DFT results

## MgNi₂Al₃ (P4/mmm, tetragonal)
DFT-r2SCAN results
hyperbolic bandwidth: 0.00 eV
mean interband ε″ (800–2500 nm): 31

## RbNa2HgF8 (P-1)
DFT-r2SCAN results
formation enthalpy: -1.9 eV per atom

## KPu₂F₈ (C2/m, monoclinic)
DFT-r2SCAN results
modulus of elasticity in shear: 23.7 GPa
elastic modulus (E): 62.4 GPa
transverse contraction ratio: 0.32
density ρ: 6.80 g cm⁻³
incompressibility K: 52.6 GPa
Ranganathan–Ostoja-Starzewski anisotropy index: 3.3

## Li₂SrSiO₄ (lithium strontium orthosilicate) (I4̄2m, tetragonal)
DFT-r2SCAN results
formation enthalpy: -2.9 eV per atom

## MgCoRuP₂ (I4̄m2, tetragonal)
DFT-r2SCAN results
ratio of absorption cross-section to particle volume for a small sphere suspended in water at wavelengths of 400 to 700 nm: 16 μm²/μm³
ratio of absorption cross-section to particle volume for a small sphere suspended in water at wavelengths of 700 to 1350 nm: 5.5 μm²/μm³

## V₄C₂AsS (P6̄m2, hexagonal)
DFT-r2SCAN results
remark: metallic, and in good metals electrons carry most of the heat
B/G: 1.68
speed of sound (longitudinal): 7.94 km s⁻¹
shear wave velocity: 4.57 km s⁻¹
Debye-averaged speed of sound: 5.08 km s⁻¹
θ_D: 670 K
minimum lattice contribution to the thermal conductivity: 1.9 W/(m·K)

## W₂N₃ (ditungsten trinitride) (Cm, monoclinic)
DFT-HSE06 results
calculated fundamental gap including spin–orbit effects: 0.00 eV

## Y7Ir2Se2 (Imm2)
DFT-r2SCAN results
elastic tensor component C11: 131 GPa
elastic tensor component C12: 56.7 GPa
elastic tensor component C13: 57.5 GPa
elastic tensor component C22: 123 GPa
elastic tensor component C23: 44.8 GPa
elastic tensor component C33: 92.3 GPa

## S8O (Pca21)
DFT-HSE06 results
calculated energy band gap: 3.2 eV

## Ti₅WC₆ (C2/m, monoclinic)
DFT-r2SCAN results
bulk modulus K: 286 GPa

## TmP5 (P21/m)
DFT-r2SCAN results
modulus of elasticity in shear: 49.8 GPa
elastic modulus (E): 122 GPa
transverse contraction ratio: 0.22
density ρ: 4.51 g cm⁻³
incompressibility K: 70.9 GPa
Ranganathan–Ostoja-Starzewski anisotropy index: 0.35

## ThCoSn (P6̄2m, hexagonal)
DFT-r2SCAN results
ε_2^inter(3 eV): 22
ε_2^inter(5 eV): 9.7